Calculations on the reaction TaBr* → Ta* + Br* on N-terminated ε-TaN(10-11) with rev-vdW-DF2 yield a Ta-Br separation at the saddle point for the dissociating bond of 3.32 Å, a magnitude of the imaginary frequency at the transition state in the rigid-slab approximation of 45 cm^-1, a transition-state net Bader charge of the adsorbate of 0.33 e and a ΔZPE‡ (forward) of -0.01 eV.